[ωB97M-V/SMD//B3LYP-D4] the aqueous cleavage of the Si-O bond of Si(OSiH3)2(O⁻)-OSiH3 (a cluster model of SiO2 in an alkali) by H3PO4, 3 further explicit waters, etchant at 1 mol/L, associative path (remark: this method missed its lab check): Eel(reactant complex) − Eel(separated reactants) = -115.5 kJ/mol, Eel(TS1, Si-O formation) − Eel(separated reactants) = -84.0 kJ/mol, ΔE_elec of the intermediate (adduct) vs. separated reactants = -104.3 kJ/mol, electronic energy of the second transition state (Si–O bond breaking with hydrogen transfer) with respect to the isolated reactants = -70.1 kJ/mol, electronic energy of the exit-channel complex relative to the separated-reactant asymptote = -114.6 kJ/mol
[hybrid DFT (HSE06)] Ge, titanium interstitial (Ti_i), at the measured lattice, charge +1, spin 3/2, about Td symmetry, nucleus: Ge with 4 Ge at 2.45 Å, 8.49 Å from the atom with the most spin, mean of 12 alike (remark: the isotropic part lacks core polarization): isotropic hyperfine coupling A_iso of the ⁷³Ge nucleus = -0.50 MHz, b(⁷³Ge) (hyperfine tensor with A∥ = a + 2b) = 0.01 MHz
[PBE0-D3(BJ)/SMD//B3LYP-D4] aqueous Al-Sb scission with H3PO4 as the etching species (Al(OH)2(H2O)-SbH2 cluster for AlSb), pathway other than the lowest located, new ligand first coordinates at the metal center, 3 additional waters treated explicitly, 1 molar etchant (remark: this method missed its lab check; the metal has fewer neighbors than in many solids, so may react far more easily than its film; the metal may hold too few waters; ωB97M-V's barriers on metals are below measured ones): largest free energy barrier at 25 °C measured from the reactants or any preceding minimum = 53.4 kJ/mol
[CCSD(T)//ωB97X-D3(BJ)] the gas-phase ion-pair formation e⁻ + ScCl3(SMe2) → ScCl2(SMe2)⁺ + Cl⁻ + e⁻ (remark: not checked against measurements): minimum energy thermochemically required for the reaction at 0 K = 7.91 eV
[DFT (r2SCAN)] amorphous In-Ga-O with In:Ga = 2:1, Ga atom (bonded to 5 O; 3.90 Å from the defect) at an O vacancy holding one H (charge -1; as H on metal; the missing O was bonded to 2 In and 1 Ga; nearest metals Ga at 1.9 Å, In at 2.1 Å, In at 2.3 Å, In at 3.2 Å and Ga at 3.3 Å) (remark: not checked against measurements; a learned potential made the glass; metals trap two of the electrons, and in HSE06 such forms are almost never as stable as charge +1; without the cell's charged background, about 0.2 eV higher per unit of positive charge; with the core hole its sign may differ): Ga 1s BE shift (initial state only) vs. mean Ga BE of the defect-free film = 0.01 eV, Ga 1s binding energy shift without final-state effects, relative to the same atom in the absence of the defect = 0.35 eV
[r2SCAN-D4//rev-vdW-DF2] the sublimation Mg2(NiPr2)2(tBu)2(s) → Mg2(NiPr2)2(tBu)2(g), molecular crystal, space group P21/c, 4 formula units per primitive cell (remark: the same calculation in rev-vdW-DF2 missed its lab check on differences between like compounds): energy of sublimation in the static-lattice approximation = 119.4 kJ/mol, ΔH_sub(298 K) estimated as ΔE_static − 2RT = 114.5 kJ/mol, D4 dispersion contribution to the static sublimation energy = 80.4 kJ/mol
[rev-vdW-DF2] Si3H8* + F* → SiH3SiH2SiH2* + HF* step on Si-terminated Mo3Si(110) bearing a F precoverage of 14.8 atoms per nm², supercell area of 1.35 nm² (remark: the layer has a lower arrangement that the search missed; the barrier may be too high, as the path starts above the reactants' lowest state; the surface itself rearranges; the layer rearranges into a higher form than its reference, and a lower one may exist; may include a further rebuilding of the surface): stretched Si-H bond length in the TS geometry (bond breaking) = 2.04 Å, H···F distance in the TS geometry (bond making) = 1.24 Å, abs(ν_imag) at the TS, rigid slab = 1104 cm⁻¹, net Bader charge on the adsorbate in the activated complex = -0.38 e, ZPE correction to the forward barrier = -0.05 eV
[LDA on rescaled PBEsol geometries] Ni (Fm-3m), (3 -1 1) face, off-cut from (100), not reconstructed (remark: not checked against measurements): WF = 5.11 eV
[r2SCAN+rVV10] Si(100)-(2×1):Cl with one Cl per dimer atom, etch step (*Si)2(*SiCl)CCl + HCl(g) → (*Si)2CHCl + *SiCl2 (HCl breaking the C-Si dimer bond; C in place of the reacting Si atom), cell area 1.18 nm² (remark: its k-points omit Γ, so the gap may be too wide): slab HOMO energy vs. vacuum before the reaction step = -6.22 eV, lowest unoccupied level of the slab relative to the vacuum level before reaction = -4.77 eV
[PBE0-D3(BJ) on r2SCAN+rVV10 geometries] TeO2 glass, reaction Te-O + H2O → Te-OH + H-O of one molecule with one Te-O bond, for the bond that gave the lowest TS in the search (remark: barely checked against measurements; a learned potential made the glass; probably about 0.2 eV too low, to judge by coupled cluster on molecules; the molecule may have easier ways to react; a higher saddle may lie on the way; includes the molecule's move from another atom, where it may react more easily): ΔE‡ relative to the molecule's lowest minimum beside the bond = 0.67 eV
[r2SCAN with semicore states] amorphous Ga-Zn-O with Ga:Zn = 5:1, O atom (bonded to 3 Ga at 1.82 to 1.97 Å), sample 7, generated by quenching, no defect introduced (remark: such values missed their lab check; a learned potential made the glass): ¹⁷O NMR quadrupolar coupling parameter C_Q = 5.77 MHz
[hybrid DFT (HSE06)] a C vacancy near the interface of Al2O3 on 4H-SiC(0001), 1.4 Å into the 4H-SiC from interface 1, the Si face, (0001), of 4H-SiC against Al2O3, at a site bonded to 4 Si (remark: one site in one model; the defect moves or rebonds away from this site; not converged with the cell's size; this method missed its lab check; includes rebonding): 1D configuration coordinate offset ΔQ, charge states +4/+2 = 8.1 amu^½ Å
[rev-vdW-DF2] reaction Rh(EtCp)(cod)* → Rh(cyclo[CH2CH2CHCHCH2CHCHCH])(EtCp)* + H* on Rh(211) precovered with 7.3 CO per nm², 1.78 nm² cell, cod: 1,5-cyclooctadiene (remark: the saddle has no imaginary mode on a rigid slab): stretched C-H bond length in the TS geometry (bond breaking) = 1.81 Å, net Bader charge on the adsorbate in the activated complex = 0.63 e, ZPE correction to the forward barrier = -0.25 eV
[DD-PBE0] F on O's site in amorphous InGaZnO4 of low density (5.53 g/cm³), at an O site originally bonded to Ga at 1.90 Å, Zn at 2.02 Å, In at 2.11 Å, Zn at 2.12 Å (remark: a learned potential made the glass; not checked against measurements; one site in one model; it settled at another place or with other bonds): Fermi level, counted upwards from the conduction band minimum, at which the ion takes two electrons and parts into a neutral O vacancy and a distant ion (charge +1) = -0.06 eV
[hybrid DFT (HSE06)] S on Si's site near the interface of pseudomorphic Si0.75Ge0.25 on Si(001), Si side of interface 1, 2.1 Å in, site bound to 4 Si (remark: one site in one model; this method missed its lab check): optical (vertical) defect level for charge 0 → +1, referenced to the valence band edge of Si0.75Ge0.25 = 0.66 eV, reorganisation energy released in charge state +1 after vertical charge transition from 0 = 0.03 eV, 1D configuration coordinate offset ΔQ, charge states +1/0 = 0.8 amu^½ Å
[hybrid DFT (HSE06)] 4H-SiC, boron atom occupying a silicon lattice site next to a scandium atom occupying a silicon lattice site (B_Si–Sc_Si), 4H polytype, charge -1, spin 1/2, on the hexagonal site of Si and the quasi-cubic site of Si, about Cs symmetry, nucleus: C with 1 B at 1.69 Å, 2 Si at 1.88 Å and 1 Sc at 2.15 Å, with the most spin: A_iso(¹³C) = 75.9 MHz, dipolar ¹³C hyperfine coupling constant T (A∥ = a_iso + 2T) = 57.6 MHz, ∫(ρ↑ − ρ↓) dV over the atom's Voronoi cell = 0.607 electrons, PAW-sphere s spin population of the atom = 0.022 electrons, atomic p spin population ρp (PAW sphere) = 0.326 electrons